Computed values

| crystal | space group | functional | V/N [Å^3/atom] |
|---|---|---|---|
| Ti2SSe2Te | P3m1 | r2SCAN+D3(BJ) | 23 |